Computed values

Crystal  Symmetry  System  lab value  Method  Remark  Result
SiO2  I-42d  +1% uniaxial strain along [110]  unstrained SiO2 (amorphous, fused silica): density = 2.21 g/cm³ (298 K); unstrained SiO2 (β-cristobalite, I-42d): a = 5.07, c = 7.17 Å  DFT-r2SCAN  -  lattice constant a 4.976 Å; lattice parameter c 7.299 Å; density 2.208 g cm⁻³; average nearest-neighbour interatomic distance 1.613 Å; minimum distance from Si to its nearest neighbors 1.613 Å; first-shell Si bond distance (max.) 1.613 Å
Na2ThAs2  P-3m1  +2.4% biaxial strain in the (11-20) plane, other dimensions held  -  LC-ωPBE  -  calculated band-gap energy 5.94 eV
HfZrNb2Ge2  I4mm  -  -  DFT-r2SCAN  without LO-TO splitting  highest-frequency Γ mode without LO–TO splitting 288 1/cm
Pt2Cu2AsPS4  Cm  at 4 GPa  -  HISS+SOC  -  calculated band-gap energy 1.10 eV